Calculated properties

According to DFT (LDA), the anatase modification of TiO2 ((001) film at +3% biaxial strain, space group P41212, the ideal anatase cell's axes a ≤ b) (remark: the same calculation in PBEsol on the r2SCAN+rVV10 structure missed its lab check) has an optical dielectric constant ε_opt (E ∥ a) of 6.91, a high-frequency relative permittivity ε∞ in the b direction of 6.91 and a high-frequency relative permittivity parallel to the c axis of 6.49.
At the DFT-r2SCAN level, the Σ51 (551)[1-10] symmetric tilt grain boundary in CsCl-type IrAl (remark: not checked against measurements) shows a work of separation of the interface of 3.14 J m-2.
According to a mean-field microkinetic model on RPBE//rev-vdW-DF2 (worse than guessing on published processes), Al3Sc on Al/Sc-terminated Al3Sc(111) (thermal ALD, dosing order: Sc(Me-amd)3, Al(CH3)3) (doses: 10 Pa for 2 s then 100 Pa for 10 s, with 5 s purges, Me-amd: N,N'-dimethylacetamidinate) (remark: this model missed its lab check; the precursor already loosens a ligand as it lands; the model has no sink for the precursor's carbon, so any that stays limits growth; the cycles deposit an excess of the co-reactant's metal, with solid C favoured; the co-reactant alone keeps depositing its own metal) has a net growth per cycle (GPC) of Al at 400 °C of 2.5 atoms/nm² and a net growth per cycle (GPC) of Sc at 400 °C of 0.00 atoms/nm².
According to r²SCAN+rVV10, O-adsorbed Ge(100) (θ = 1.6 O/nm², clean starting surface: p(2×2), buckled dimers) (1.28 nm² surface cell) (remark: a rebuilt layer, which a real surface needn't reach; from a provisional projection) has an avg. O-Ge ICOHP (added O bonded to 3 Ge, ≥1 of them over 0.6 Å above it) of -5.05 eV and an average O-Ge bond order (ICOBI) for added O bonded to 3 Ge (at least one of them more than 0.6 Å above the O) of 0.57.
At the r²SCAN+rVV10 level, WF6 adsorbate on TiN(111) with a mixed O/O-H termination (2:1) that completely fills the next-layer N sites (adsorbed without dissociation, 1.08/nm²) (remark: not checked against measurements; an idealized termination) shows a ΔE_ads (negative means binding) of -0.97 eV.
At the DLPNO-CCSD(T)/CBS//B3LYP-D4 plus ωB97M-V/SMD solvation level, Si–O bond cleavage in Si(OH)3-OSiH3 (a cluster model of SiO2) by NH2O⁻ in aqueous solution (plus 3 explicit H2O, etchant conc. 1 M, proceeding associatively) (remark: this method missed its lab check; the change with temperature is unreliable) shows a log10 of the reaction rate per bond in 1/s from the Eyring equation at 80 °C with 1 M etchant of 3.9.
At the HSE06 (relaxed in HSE06) + transition-state theory with r²SCAN prefactors level, an O vacancy in amorphous In-Zn oxide (In:Zn = 5:1) (174-atom sample no. 7) (remark: a learned potential made the glass; not checked against measurements; the highest saddle's energy is only estimated; corrected for the glass's own relaxation) shows a log10(D [cm²/s]) (q = +2, T = 100 °C) of -13.7, a log10(D [cm²/s]) (q = +2, T = 200 °C) of -11.1, a log10(D [cm²/s]) (q = +2, T = 300 °C) of -9.3 and a log10(D [cm²/s]) (q = +2, T = 400 °C) of -8.2.
According to r²SCAN+rVV10//rev-vdW-DF2, Mo(110) with adsorbed CH3C(CH2)(CH3)N (remark: the same calculation in rev-vdW-DF2 missed its lab check) has a formation energy relative to CH4(g), NH3(g) and H2(g) of 1.37 eV.
At the HSE06-D3//r²SCAN+rVV10 level, SiMe4 adsorbed on Si(100)-(2×1), with one OH and one H on each dimer, and every OH on the same side of the row (adsorbed without dissociation, 0.85/nm²) (remark: not checked against measurements) shows a ΔE_ads (negative means binding) of -0.45 eV.
At the r²SCAN-D4//ωB97X-D3(BJ) level, the gas-phase dissociative electron attachment e⁻ + HfCl3(OtBu) → HfCl3 + OtBu⁻ (remark: not checked against measurements) shows a thermochemical threshold at 0 K of 3.65 eV.
At the DFT-r2SCAN level, Ca2Zn3Sn6 [Cmcm] (r2SCAN cell and atomic positions, with b > a > c) shows a specific Sharvin conductance, (001) plane of 0.259 ×10¹⁵ S/m², a specific Sharvin conductance, (100) plane of 0.250 ×10¹⁵ S/m², a specific Sharvin conductance, (010) plane of 0.158 ×10¹⁵ S/m², a specific Sharvin conductance, (110) plane of 0.249 ×10¹⁵ S/m², a specific Sharvin conductance, (101) plane of 0.254 ×10¹⁵ S/m² and a specific Sharvin conductance, (011) plane of 0.256 ×10¹⁵ S/m².
At the HSE06 on r²SCAN geometries level, the (110) antiphase boundary in GaSb [F-43m] (3% out-of-plane tensile strain, with work against the resulting constant stress counted in the energy) (remark: not checked against measurements) shows a fault energy per unit area of 206 mJ/m².